Computed values

InMgNi<sub>2</sub> (P6<sub>3</sub>/mmc, No. 194)
functional: r2SCAN+rVV10
theoretical bandgap energy: 0.00 eV

pentamolybdenum trisilicide (C2/c, No. 15), copper substitutional on silicon (next to 8 Mo and 2 Si), 1 of 12 replaced
functional: vdW-DF3-opt2
remark: doubtful: it includes the strain energy of another functional's geometry
substitution energy: 0.98 eV

Al<sub>3</sub>Cu<sub>2</sub>Ir<sub>2</sub>Ru<sub>3</sub> (P-1, No. 2), neutral missing ruthenium atom (14-fold site), vs. pure elements, 30 atoms/cell
functional: PBEsol
formation energy: 1.07 eV

Cu<sub>2</sub>Rb<sub>2</sub>S<sub>4</sub>Zr (C2/m, No. 12)
functional: SevenNet-l3i5 (machine-learned potential)
V/N: 22.3 A^3/atom

Cr<sub>7</sub>FeV (Fmm2, No. 42)
functional: MACE-MPA-0 (machine-learned potential)
G<sub>Hill</sub>: 112.9 GPa
modulus of elasticity (Hill average): 289.2 GPa
highest phonon frequency at q = 0 for the cell used in the calculation: 306.4 cm^-1
mixing energy relative to VCr<sub>8</sub> and VFe<sub>8</sub> in the I4/mmm structure: 52.98 meV/atom
Poisson's ratio (Voigt–Reuss–Hill average): 0.281
polycrystalline longitudinal sound velocity: 7.133 km/s

AlCuGe(110) slab (F-43m, No. 216), t<sub>film</sub> = 8.1 Å
functional: HSE06
theoretical bandgap energy: 0.00 eV

Au<sub>6</sub>Hf<sub>2</sub>Ru (C2/m, No. 12)
functional: PBEsol
E<sub>f</sub>: -0.41 eV atom⁻¹

SrIr2In2 (I4/mmm), (100) surface, 4.5 Å film
functional: r2SCAN+SOC
remark: doubtful
density of states within about 0.2 eV of the Fermi energy: 0.577 states/eV per atom

NbW8, (100) film, about 10 Å thick, with Mo for the outermost W
functional: PBEsol
remark: doubtful
density of states within about 0.2 eV of the Fermi energy: 0.912 states/eV per atom

Co<sub>7</sub>Fe<sub>3</sub> (P-6m2, No. 187), zinc substitutional on cobalt (site 1 of 4), 14.3% Zn-doped
functional: mBEEF
density of states within about 0.4 eV of the Fermi energy: 0.782 states/eV per atom
spin polarisation in the vicinity of the Fermi level: -61.60 %
net μ<sub>spin</sub> per cell: 18.23 μB
maximum site-projected spin moment: 2.715 μB

N<sub>9</sub>W<sub>8</sub>Zn (Cc, No. 9), pair in the middle configuration
functional: r2SCAN
remark: doubtful: the cell, or its vacuum, may be too small for this result
binding energy E<sub>b</sub> of the defect pair (negative for attraction): 0.289 eV

BaSrRu2Ir2O12 (C2)
functional: BEEF-vdW
density of states within about 0.4 eV of the Fermi energy: 0.461 states/eV per atom
spin polarisation in the vicinity of the Fermi level: 19.33 %
maximum site-projected spin moment: 1.122 μB

Al<sub>4</sub>InSr<sub>2</sub>Zn<sub>3</sub> (P-4m2, No. 115), neutral missing aluminum atom (site 3 of 3), vs. pure elements, 30 atoms/cell
functional: PET-OMat-S (machine-learned potential)
formation energy: 0.47 eV

Al<sub>5</sub>Cu<sub>4</sub>Ni (P4/mmm, No. 123)
functional: PBEsol
density of states within about 0.2 eV of the Fermi energy: 0.230 states/eV per atom

AlNi<sub>2</sub>Ta, (110) thin film, ≈13 Å thick, Ni → Co substitution at the outermost Ni sites
functional: r2SCAN
vacuum work function: 4.53 eV

Ga7P3As2Sb2 (Cm)
functional: PET-MAD-S 1.6 (machine-learned potential)
B<sub>0</sub>: 64 GPa

As<sub>2</sub>In<sub>5</sub>N<sub>3</sub> (R-3m, No. 166)
functional: PBEsol
density of states within about 0.4 eV of the Fermi energy: 0.274 states/eV per atom

ordered Cd<sub>0.2</sub>Mg<sub>0.4</sub>Zn<sub>0.4</sub>O (C2, No. 5)
functional: r2SCAN
mass density: 4.894 g/cm3
average distance from each atom to its closest neighbor: 1.990 Å
a-axis length: 10.38 Å
length of lattice vector b: 4.672 Å
length of lattice vector c: 7.348 Å
interaxial angle β in the conventional cell: 134.9 °

CaAuBi (R-3m), neutral Bi vacancy, 24-atom cell, from the pure elements
functional: vdW-DF3-opt1
remark: doubtful: it includes the strain energy of another functional's geometry
formation energy: 1.68 eV

AsCoO<sub>4</sub> (Imma, No. 74)
functional: LDA
remark: doubtful
hole conductivity effective mass (directional harmonic mean): 4.004 mₑ

CaO<sub>6</sub>Sr<sub>5</sub> (C2/m, No. 12)
functional: r2SCAN
E<sub>f</sub>: -3.04 eV atom⁻¹

TeZr<sub>3</sub>, (110) thin film, thickness ≈ 10 Å
functional: HSE06
vacuum work function: 3.75 eV

magnesium methanide(110) slab (Fm-3m, No. 225), t<sub>film</sub> = 7.7 Å
functional: HISS
electron affinity (EA): 3.11 eV

MoS<sub>4</sub>Ti (Cm, No. 8), 2D form, 2-layer slab
functional: HSE06+D3(BJ)
remark: doubtful: this k-mesh is coarse for a metal
valence band maximum below the vacuum level: 6.46 eV

ordered Sn<sub>0.5</sub>Ge<sub>0.5</sub>Si<sub>2</sub>N<sub>4</sub> (I-4, No. 82), neutral missing tin atom, supercell size: 56 atoms
functional: DD-r2SCANH
theoretical widest band gap in the vicinity of the Fermi level: 2.804 eV
theoretical highest occupied to lowest unoccupied eigenvalue gap: 2.804 eV
net μ<sub>spin</sub> per cell: 4 μB
maximum site-projected spin moment: 0.574 μB

Rb5AgO2Te (P4/mmm), neutral Te-on-Ag antisite, 36-atom cell
functional: r2SCAN
net μ<sub>spin</sub> per cell: 1 μB
maximum site-projected spin moment: 0.254 μB

MoCu4 (I4/mmm), (110) surface, 3.6 Å film
functional: LDA
vacuum work function: 4.63 eV

ordered TaMoS<sub>1.5</sub>Se<sub>2.5</sub> (Cm, No. 8)
functional: r2SCAN+D3(BJ)
density of states within about 0.4 eV of the Fermi energy: 0.328 states/eV per atom

ordered HfAs<sub>0.5</sub>P<sub>0.5</sub> (R3m, No. 160), zirconium substitutional on hafnium (site 2 of 2), 1 of 26 replaced
functional: optB86b-vdW
density of states within about 0.4 eV of the Fermi energy: 0.202 states/eV per atom

CoNi<sub>2</sub>Pt (P4/mmm, No. 123)
functional: EAM (force field)
C<sub>44</sub>: 96.57 GPa
Poisson's ratio (Voigt–Reuss–Hill average): 0.359

CuMnSe<sub>3</sub>Sr(110) slab (Cmcm, No. 63), t<sub>film</sub> = 11.2 Å
functional: r2SCAN
theoretical bandgap energy: 0.00 eV

MoNi2Cu (P4/mmm)
functional: r2SCAN
density of states within about 0.2 eV of the Fermi energy: 0.706 states/eV per atom
Fermi-surface average of v<sub>F</sub>: 3.797 10⁵ m/s